With r2SCAN, we obtain for tetragonal Cl6InSeTl (space group I-4, No. 82) (uniaxial [001] strain of -1.6%) a strain energy of 0.399 meV/atom and a σ (uniaxial, tension positive) of -0.296 GPa.

Calculations on rock-salt CNb with BLYP yield an electronic DOS in a window of about ±0.2 eV centered on the Fermi energy of 0.397 states/eV per atom and an average Fermi velocity of 7.561 10⁵ m/s.

With PBEsol, we obtain for tetragonal Ir2NbRh (space group P4/mmm, No. 123) an electronic DOS in a window of about ±0.2 eV centered on the Fermi energy of 0.417 states/eV per atom, an average Fermi velocity of 6.121 10⁵ m/s, a shear modulus (VRH average) of 202.7 GPa, an isotropic Young's modulus in the Voigt–Reuss–Hill (VRH) scheme of 503.4 GPa, a second-order elastic constant C11 of 533.6 GPa and a second-order elastic constant C12 of 210.9 GPa.

With M06-SX, we obtain for tetragonal CdKRbS2 (space group I-4m2, No. 119) a calculated band gap E_g of 2.04 eV.

With PET-OMat-S (machine-learned potential), we obtain for tetragonal AlGeLa (space group I41md, No. 109) a min. optical phonon freq. at Γ (imag. as negative) of 80.25 cm^-1.

With LDA, we obtain for Ag2B2SeTe3 (space group C2) (-1.5% biaxial strain in the (001) plane) a strain energy of 3.493 meV/atom and a ⟨σ_∥⟩ (tension positive) of -1.734 GPa.

With PET-OMat-S (machine-learned potential), we obtain for rhombohedral KTe2Y (space group R3m, No. 160) a formation energy of -1.41 eV per atom.

Calculations on tetragonal Fe2Mn2N (space group P4/mmm, No. 123) with r2SCAN yield a density of 6.670 g/cm³, a mean nearest-neighbour distance of 2.099 Å, a Mn–neighbour distance averaged over the 2 closest atoms of 1.951 Å and a Fe–neighbour distance averaged over the 2 closest atoms of 2.334 Å.

With revTPSS, we obtain for trigonal GaInSb2 (space group P3m1, No. 156) (remark: doubtful: it includes the strain energy of another functional's geometry) a formation energy of -0.04 eV per atom.

With MACE-MPA-0 (machine-learned potential), we obtain for tetragonal CaNi2Ti (space group P4/mmm, No. 123) a formation energy of -0.25 eV per atom.

With rev-vdW-DF2, we obtain for 2H-Se2W (uniaxial [0001] strain of -3%) a calculated band gap E_g of 0.80 eV. In the lab, unstrained Se2W (P63/mmc) shows a band gap of 1.2 eV (indirect).

Calculations on trigonal GeSb4Te7 (uniaxial [1-100] strain of +1.6%) with LDA yield a cell volume per atom of 30.1 Å3/atom.